Computed values

According to HSE06 on r2SCAN geometries, an O atom (bonded to 2 In and 2 Zn; 2.70 Å from the defect) at interstitial H (charge -1; as H on metal; nearest metals In at 1.8 Å, Zn at 2.0 Å, Ga at 2.7 Å, In at 2.8 Å and Zn at 2.9 Å) in amorphous In-Ga-Zn oxide (In:Ga:Zn = 3:1:2) (remark: such values missed their lab check; a learned potential made the glass; usually not the lowest form at this charge; includes a lasting rearrangement of the glass) has a quadrupole coupling C_Q of ¹⁷O of 2.56 MHz.
At the r2SCAN with semicore states level, an O atom (bonded to 2 In and 1 Ga at 1.82 to 2.17 Å) in a-In–Ga–Zn–O with cation ratio In:Ga:Zn = 2:3:1 (pristine, quenched model 3) (remark: such values missed their lab check; a learned potential made the glass) shows a quadrupole coupling C_Q of ¹⁷O of 4.54 MHz.
According to r²SCAN, an O atom (bonded to 2 In and 2 Ga; 2.91 Å from the defect) at an O vacancy (charge +2; the missing O was bonded to 3 Ga; nearest metals Ga at 2.2 Å, Ga at 2.6 Å, Ga at 2.6 Å, Ga at 3.1 Å and Ga at 3.2 Å) in amorphous InGaO_x (In/Ga = 1/2) (remark: such values missed their lab check; a learned potential made the glass; includes a lasting rearrangement of the glass) has a quadrupole coupling C_Q of ¹⁷O of -1.54 MHz and a field-gradient asymmetry η of 0.84.
At the LAK on r2SCAN geometries level, an O atom (bonded to 2 In and 1 Ga; 1.74 Å from the defect) at interstitial H (charge -1; as a hydroxyl; nearest metals Ga at 2.4 Å, In at 2.4 Å, In at 2.5 Å, In at 2.7 Å and In at 3.5 Å) in amorphous InGaO_x (In/Ga = 3/1) (remark: such values missed their lab check; a learned potential made the glass; metals trap two of the electrons, and in HSE06 such forms are almost never as stable as charge +1; includes a lasting rearrangement of the glass) shows a quadrupole coupling C_Q of ¹⁷O of 4.00 MHz.
At the LAK on r2SCAN geometries level, an O atom (bonded to 2 Ga and 1 Zn; 3.07 Å from the defect) at interstitial H (charge -1; as H on metal; nearest metals Zn at 1.6 Å, Ga at 1.7 Å, Ga at 3.5 Å, In at 3.5 Å and In at 3.6 Å) in a-In–Ga–Zn–O with cation ratio In:Ga:Zn = 1:1:2 (remark: such values missed their lab check; a learned potential made the glass; usually not the lowest form at this charge) shows a quadrupole coupling C_Q of ¹⁷O of 5.17 MHz.
According to HSE06 on r2SCAN geometries, an O atom (bonded to 1 In, 1 Ga and 1 Zn; 2.73 Å from the defect) at an O vacancy holding one H (charge -1; as H on metal; the missing O was bonded to 1 In, 1 Ga and 2 Zn; nearest metals Zn at 1.6 Å, Zn at 1.8 Å, Ga at 2.2 Å, In at 2.3 Å and Zn at 2.6 Å) in a-In–Ga–Zn–O with cation ratio In:Ga:Zn = 1:3:6 (remark: such values missed their lab check; a learned potential made the glass; it may ionize in a larger cell; metals trap two of the electrons, and in HSE06 such forms are almost never as stable as charge +1) has a quadrupole coupling C_Q of ¹⁷O of 5.76 MHz.
According to HSE06 on r2SCAN geometries, an O atom (bonded to 2 In, 1 Ga and 1 Zn; 3.37 Å from the defect) at an O vacancy with one H 4.3 Å away (charge +1; as H on metal; the missing O was bonded to 2 In and 1 Ga; the metals nearest to the vacant site are Ga at 1.9 Å, In at 2.4 Å, In at 2.9 Å, Zn at 3.3 Å and Zn at 4.0 Å) in low-density amorphous InGaZnO4 (4.75 g/cm³) (remark: such values missed their lab check; a learned potential made the glass; the sign means little, as η is near 1) has a quadrupole coupling C_Q of ¹⁷O of 0.84 MHz.
According to r²SCAN, an O atom (bonded to 1 In and 2 Ga; 2.26 Å from the defect) at interstitial H (charge -1; as a hydroxyl; nearest metals Ga at 2.3 Å, Ga at 2.5 Å, Ga at 2.6 Å, Zn at 2.6 Å and In at 2.6 Å) in a-In–Ga–Zn–O with cation ratio In:Ga:Zn = 2:1:2 (remark: such values missed their lab check; a learned potential made the glass; metals trap two of the electrons, and in HSE06 such forms are almost never as stable as charge +1; includes a lasting rearrangement of the glass) has a quadrupole coupling C_Q of ¹⁷O of 6.22 MHz and a field-gradient asymmetry η of 0.20.
According to r²SCAN, an O atom (of a hydroxyl; neighbours Zn at 2.10 Å (which has 4 O), In at 2.15 Å (5 O), In at 2.23 Å (5 O); H at 1.016 and 2.27 Å; 1.02 Å from the defect) at two interstitial H from a split H2 (charge 0; as one H on metal and a hydroxyl; the metals nearest to either H are Zn at 1.8 Å, In at 2.0 Å, Zn at 2.5 Å, In at 2.6 Å and In at 2.6 Å) in amorphous InZnO_x (In/Zn = 2/1) (remark: such values missed their lab check; a learned potential made the glass; the sign means little, as η is near 1) has a quadrupole coupling C_Q of ¹⁷O of -2.58 MHz and a field-gradient asymmetry η of 0.87.
According to r²SCAN, an O atom (of a hydroxyl; neighbours Zn at 1.93 Å (which has 6 O), Zn at 2.02 Å (5 O); H at 0.967 Å; 0.97 Å from the defect) at interstitial H (charge -1; as a hydroxyl; nearest metals Zn at 2.3 Å, Zn at 2.4 Å, Zn at 2.6 Å, Ga at 2.8 Å and Ga at 3.5 Å) in a-In–Ga–Zn–O with cation ratio In:Ga:Zn = 1:2:1 (remark: such values missed their lab check; a learned potential made the glass; metals trap two of the electrons, and in HSE06 such forms are almost never as stable as charge +1; includes a lasting rearrangement of the glass) has a quadrupole coupling C_Q of ¹⁷O of -7.51 MHz and a field-gradient asymmetry η of 0.71.
According to r²SCAN, an O atom (bonded to 2 In and 1 Ga; 3.18 Å from the defect) at an O vacancy holding one H (charge -1; as H on metal; the missing O was bonded to 2 In and 2 Zn; nearest metals Zn at 1.8 Å, Zn at 1.9 Å, In at 2.1 Å, In at 2.6 Å and Zn at 3.7 Å) in a-In–Ga–Zn–O with cation ratio In:Ga:Zn = 3:1:1 (remark: such values missed their lab check; a learned potential made the glass; it may ionize in a larger cell; metals trap two of the electrons, and in HSE06 such forms are almost never as stable as charge +1) has a quadrupole coupling C_Q of ¹⁷O of 4.88 MHz and a field-gradient asymmetry η of 0.57.
According to HSE06 on r2SCAN geometries, an O atom (neighbours Ga at 1.84 Å (which has 4 O), Ga at 1.95 Å (3 O), Zn at 2.03 Å (4 O), Zn at 2.38 Å (5 O); 3.26 Å from the defect) at an O vacancy (charge 0; the missing O was bonded to 2 Ga and 1 Zn; nearest metals Ga at 1.5 Å, Ga at 1.5 Å, Zn at 2.3 Å, Ga at 2.9 Å and Ga at 3.3 Å) in amorphous GaZnO_x (Ga/Zn = 2/1) (remark: such values missed their lab check; a learned potential made the glass) has a quadrupole coupling C_Q of ¹⁷O of -3.87 MHz and a field-gradient asymmetry η of 0.78.
According to LAK on r2SCAN geometries, an O atom (bonded to 3 Ga at 1.88 to 2.08 Å) in amorphous InGaO_x (In/Ga = 1/5) (pristine, quenched model 5) (remark: such values missed their lab check; a learned potential made the glass) has a quadrupole coupling C_Q of ¹⁷O of 4.08 MHz.
At the LAK on r2SCAN geometries level, an O atom (bonded to 1 In and 3 Ga; 3.66 Å from the defect) at interstitial H (charge -1; as a hydroxyl; nearest metals Ga at 2.3 Å, In at 2.4 Å, In at 2.5 Å, In at 2.7 Å and In at 2.8 Å) in amorphous In-Ga oxide (In:Ga = 2:1) (remark: such values missed their lab check; a learned potential made the glass; it may ionize in a larger cell; metals trap two of the electrons, and in HSE06 such forms are almost never as stable as charge +1) shows a quadrupole coupling C_Q of ¹⁷O of -1.55 MHz.
According to HSE06 on r2SCAN geometries, an O atom (of a hydroxyl; neighbours Zn at 1.98 Å (which has 4 O), Zn at 2.00 Å (4 O), In at 2.20 Å (5 O); H at 1.007 Å; 1.01 Å from the defect) at interstitial H (charge +1; as a hydroxyl; nearest metals Zn at 2.4 Å, Zn at 2.4 Å, In at 2.6 Å, Ga at 2.7 Å and In at 2.9 Å) in amorphous In-Ga-Zn oxide (In:Ga:Zn = 5:1:6) (remark: such values missed their lab check; a learned potential made the glass) has a quadrupole coupling C_Q of ¹⁷O of -3.39 MHz and a field-gradient asymmetry η of 0.73.
According to r²SCAN, an O atom (neighbours Ga at 1.86 Å (which has 5 O), Zn at 1.96 Å (4 O), Zn at 2.00 Å (3 O); 3.05 Å from the defect) at interstitial H (charge -1; as H on metal; nearest metals Zn at 1.7 Å, Zn at 1.8 Å, Zn at 2.7 Å, Zn at 3.0 Å and Zn at 3.3 Å) in amorphous GaZnO_x (Ga/Zn = 1/2) (remark: such values missed their lab check; a learned potential made the glass; usually not the lowest form at this charge; includes a lasting rearrangement of the glass) has a quadrupole coupling C_Q of ¹⁷O of -4.18 MHz and a field-gradient asymmetry η of 0.89.